Calculations on MnSO4 (space group Cmcm) (-3.6% biaxial strain in the (001) plane, other dimensions held) with HSEsol yield a theoretical energy band gap of 4.68 eV.
With GW (G0W0@r2SCAN), we obtain for Sr2Al2Se5 (space group Ima2) a theoretical energy band gap of 1.39 eV.
Calculations on Co2Fe4NiPd (space group P4mm, #99) (P = 2 GPa) with DFT (PBEsol) yield a volume change of -0.887 %.
With CAM-B3LYP, we obtain for CaAt2 (space group P-3m1) (+3% biaxial strain in the (0001) plane) a theoretical energy band gap of 6.30 eV.
With DFT (PBEsol), we obtain for AgCu2O10S2 (space group C2/m, #12) (-1% axial strain in the [010] direction) a theoretical energy band gap of 0.00 eV.
Calculations on BaGa2PtZn (space group I-4m2, #119) with HSE06 hybrid DFT (remark: doubtful: it includes the strain energy of another functional's geometry) yield an E_form of -0.58 eV per atom.
With r2SCAN meta-GGA, we obtain for BeTe2Zn (space group Cm, #8) an atomic volume of 25.6 Å³/atom.
Calculations on N2SeTi2 (space group P63/mmc, #194) (using the Hf2N2Se cell parameters) with SCAN yield a theoretical energy band gap of 0.00 eV.
Calculations on MoO2 (space group Fm-3m) with r2SCAN meta-GGA yield an E_form of -2.02 eV per atom. In the lab, MoO2 (P21/c) shows a formation enthalpy of -588.9 kJ/mol (298 K).
With BEEF-vdW, we obtain for Li8Pd (space group I4/mmm, #139) a D(E) averaged from about 0.2 eV below to about 0.2 eV above E_F of 0.394 states/eV per atom.
With mBJ, we obtain for ordered Si0.5Ge2.5N4 (space group Pm, #6) (+3.6% [001]/[010] shear strain) an electron effective mass of 0.33 m_e.
With r2SCAN meta-GGA, we obtain for Ag4Ba2InPb3 (space group P-4m2, #115) an atomic volume of 28.2 Å³/atom.
With rev-vdW-DF2, we obtain for As2B3InN2 (space group Pmm2, #25) an atomic volume of 15.2 Å³/atom.
Calculations on TiAl3-type Pd3In (space group I4/mmm) (-3% biaxial strain in the (001) plane) with PET-OMat-S (machine-learned potential) yield an atomic volume of 16.2 Å³/atom.
With PET-OMat-S (machine-learned potential), we obtain for GaIn4AsBi4 (space group R3m) a compression modulus of 32 GPa.
With HLE17, we obtain for Mg2O6PbZr (space group R3, #146) (remark: doubtful) an orientationally averaged effective hole mass (harmonic average) of 2.476 m_e.